When BeCdO2 in I-42d (at 12 GPa) is calculated with DFT-PBEsol, the static dielectric constant is 11.2.
We ran DFT-PBEsol on Ba3Ga2O6 in I4/mmm, No. 139 and found that its static dielectric constant is 19.4.
When InAsO4 in I-4, No. 82 is calculated with DFT-PBEsol, the static dielectric constant is 5.7.
When Sr2ZnO3 in Pnma, No. 62 (-1% biaxial strain in the (100) plane) is calculated with DFT-r2SCAN, the static dielectric constant is 12.8.
We ran DFT-PBEsol on trigonal silver fulminate (AgNCO) in R-3 and found that its static dielectric constant is 6.8.
We ran r2SCAN+D3(BJ) on Cs2K2OAt2 in I4/mmm, No. 139 and found that its static dielectric constant is 6.5.
When BaBi2ZrO6 in R-3, No. 148 (at 3 GPa) is calculated with DFT-r2SCAN, the static dielectric constant is 56.6.
When ordered Cs1.5Rb0.5AuP in Pm, No. 6 is calculated with DFT-PBEsol (remark: doubtful), the static dielectric constant is 15.2.
When ordered Ba0.25Sr0.75O in Pm-3m, No. 221 is calculated with DFT-PBEsol (remark: doubtful: two programs disagree under PBEsol), the static dielectric constant is 43.2.
When BaSnTeO6 in P-6c2, No. 188 is calculated with r2SCAN+D3(BJ)-ATM, the static dielectric constant is 8.6.
We ran DFT-PBEsol on TaPtGa in F-43m (remark: doubtful) and found that its static dielectric constant is 25.8.
We ran r2SCAN+D3(BJ)-ATM on thortveitite (Sc2Si2O7) and found that its static dielectric constant is 9.7.
When ordered In0.5Ga0.5P in Cmmm, No. 65 is calculated with DFT-r2SCAN, the static dielectric constant is 11.3.
When Sr3Sc2O6 in I4/mmm (+2.4% biaxial strain in the (001) plane) is calculated with DFT-r2SCAN, the static dielectric constant is 41.3.
We ran DFT-PBEsol on Na2ZnO2 in I4/mmm, No. 139 and found that its static dielectric constant is 6.5.
We ran DFT-PBEsol on ordered Mg0.4Cd0.6S0.4Te0.6 in Imm2, No. 44 (remark: doubtful) and found that its static dielectric constant is 9.8.
When CdSnO3 in P21/m is calculated with r2SCAN+D3(BJ), the static dielectric constant is 9.3.
When AgAlS2 in P-4m2 is calculated with r2SCAN+D3(BJ)-ATM, the static dielectric constant is 7.5.
We ran DFT-PBEsol on ordered BaTe0.25Se0.75 in R-3m, No. 166 and found that its static dielectric constant is 13.7.
We ran DFT-r2SCAN on Li2HgBr4 in I-42m (at 0.5 GPa) and found that its static dielectric constant is 6.5.
When ordered Ga0.5Al0.5P0.25As0.75 in Cm, No. 8 is calculated with r2SCAN+D3(BJ), the static dielectric constant is 11.2.
We ran DFT-r2SCAN on ZnCd2S3 in Cmc21, No. 36 and found that its static dielectric constant is 8.9.
We ran DFT-PBEsol on ordered CaInI1.5Cl1.5 in Cm, No. 8 and found that its static dielectric constant is 14.1.
When SrCuH3 in Cmc21, No. 36 is calculated with DFT-PBEsol (remark: doubtful), the static dielectric constant is 12.7.